Calculated properties

| Crystal | Symmetry | Method | Result |
|---|---|---|---|
| Sr2MgIn7 | P-4m2, no. 115 | r2SCAN | dNN(In–In) 2.79 Å; minimum Mg–In interatomic distance 2.93 Å; minimum Sr–In interatomic distance 3.65 Å |
| Rb3UNp3Se8 | R-3m, no. 166 | r2SCAN+rVV10 | minimum U–Se interatomic distance 2.89 Å; minimum Np–Se interatomic distance 2.92 Å; minimum Rb–Se interatomic distance 3.43 Å |
| PdN4H12I8 | P21/m, no. 11 | r2SCAN+rVV10 | minimum N–H interatomic distance 1.02 Å; minimum Pd–N interatomic distance 2.05 Å; minimum H–I interatomic distance 2.66 Å; dNN(I–I) 2.81 Å |
| ScTa4S8 | P63/mmc, no. 194 | r2SCAN | minimum Ta–S interatomic distance 2.45 Å; minimum Sc–S interatomic distance 2.57 Å |
| HfZr6Ti2 | P6/mmm, no. 191 | r2SCAN | dNN(Zr–Zr) 2.79 Å; dNN(Hf–Hf) 3.06 Å; dNN(Ti–Ti) 3.06 Å |
| Eu2SnO4 | Pbam | r2SCAN | minimum Sn–O interatomic distance 2.05 Å; minimum Eu–O interatomic distance 2.46 Å |
| Ti3Ru4Sn | Pmmm, no. 47 | r2SCAN | minimum Ti–Ru interatomic distance 2.62 Å; minimum Ru–Sn interatomic distance 2.68 Å |
| Sc5Pd4Sn | P4/mmm, no. 123 | r2SCAN | minimum Sc–Pd interatomic distance 2.83 Å; minimum Sc–Sn interatomic distance 3.14 Å |
| KTl2TaSe4 | I-42m, no. 121 | r2SCAN+rVV10 | minimum Ta–Se interatomic distance 2.40 Å; minimum Tl–Se interatomic distance 3.19 Å; minimum K–Se interatomic distance 3.30 Å |
| Ti5Zn | Cmmm, no. 65 | r2SCAN | dNN(Ti–Ti) 2.79 Å; minimum Ti–Zn interatomic distance 2.85 Å |
| La8Co2Pd3 | C2/m, no. 12 | r2SCAN | minimum La–Co interatomic distance 2.59 Å; minimum La–Pd interatomic distance 2.95 Å |
| BaTi2Nb2O6 | P4/mmm, no. 123 | r2SCAN+U | minimum Ti–O interatomic distance 1.96 Å; minimum Nb–O interatomic distance 2.05 Å; minimum Ba–O interatomic distance 2.87 Å |
| Na3Cd2RuO6 | C2/m, no. 12 | r2SCAN | minimum Ru–O interatomic distance 1.97 Å; minimum Cd–O interatomic distance 2.30 Å; minimum Na–O interatomic distance 2.33 Å |
| Dy3Ir4Ge13 | Pm-3n, no. 223 | r2SCAN | minimum Ir–Ge interatomic distance 2.49 Å; dNN(Ge–Ge) 2.59 Å; minimum Dy–Ge interatomic distance 3.12 Å |
| NbCo4Cu | F-43m, no. 216 | r2SCAN | dNN(Co–Co) 2.34 Å; minimum Co–Cu interatomic distance 2.75 Å; minimum Nb–Co interatomic distance 2.75 Å |
| PbCeAuTe3 | P21/m, no. 11 | r2SCAN+rVV10 | minimum Au–Te interatomic distance 2.78 Å; minimum Ce–Te interatomic distance 3.18 Å; minimum Pb–Te interatomic distance 3.22 Å |